Ge2Si (I41/amd), +1% biaxial strain in the (110) plane by sX-LDA → calculated bandgap energy 0.54 eV
InAgSeTe (R-3m, rhombohedral) by DFT-r2SCAN → mean atomic volume 27.0 Å³ per atom
FeTaO4 (iron orthotantalate) (I-4m2, tetragonal), -3.6% (001) biaxial strain by r²SCAN0 → magnetic moment per atom 0.00 μB/atom
MgAl2HfO6 (R3, rhombohedral) by HSE06+BSE → Eb (lowest direct exciton) 0.776 eV, E_opt (first bright exciton) 6.205 eV, refractive index n at 589 nm with electron-hole interaction 1.951
NbW3S2Se6 (P3m1, trigonal) by GFN1-xTB (tight binding) → mean atomic volume 18.1 Å³ per atom
InGaAlN3 (P3m1, trigonal), -1% (11-20) biaxial strain by PET-OMat-S (machine-learned potential) → mean atomic volume 12.6 Å³ per atom
BiSbV2O8 (P2) by r²SCAN+D3(BJ)-ATM → average ε∞ 4.495, polarization-averaged long-wavelength refractive index 2.120
La2AgIn3 (P3m1, trigonal), at 1.5 gigapascals by DFT-HSE06 → near-Fermi-level density of states (DOS, window half-width ≈ 0.2 eV) 0.133 states/eV per atom
Cs2SCl4Br2 (I4/mmm, tetragonal) by DFT-r2SCAN → lattice parameter along the a axis 7.525 Å, unit-cell parameter c 10.14 Å, ρ_calc 3.467 g/cm³, average nearest-neighbor distance 2.679 Å, mean nearest-neighbour distance of Cl 2.342 Å
SrAg2GaGe (Imm2, orthorhombic), fixed SrZn2GaGe cell by DFT-HSE06 → calculated bandgap energy 0.00 eV
W2Ru5Al (Amm2, orthorhombic) by PET-OMAD-S (machine-learned potential) → mean atomic volume 13.9 Å³ per atom
Hf4Sn2Bi3Sb3 (Fmm2, orthorhombic) by DFT-PBEsol → ΔEf -0.27 eV atom⁻¹
Sr2Ge4Sb3As (Cm, monoclinic) by DFT (LDA) (remark: doubtful: it includes the strain energy of another functional's geometry) → ΔEf -0.34 eV atom⁻¹
SnPt2S2Se4 (C2/m, monoclinic) by SCAN+rVV10 → calculated bandgap energy 0.82 eV
BeAg2GeO4 (I-4, tetragonal) by DFT-PBEsol (remark: doubtful) → hole effective mass (harmonic mean over directions) 2.739 m_e
Al2O3 (aluminium oxide) (P6_3/mmc, hexagonal), at 8 gigapascals by DFT-r2SCAN → lattice parameter along the a axis 2.978 Å, unit-cell parameter c 11.37 Å, ρ_calc 3.877 g/cm³, average nearest-neighbor distance 1.844 Å, shortest Al–neighbor distance in the first coordination shell 1.720 Å, maximum first-shell Al–neighbour separation r_max 1.955 Å [experimental value: Al2O3 (χ, P63/mmc) at ambient pressure: a = 5.63 Å, density = 3.35 g/cm³]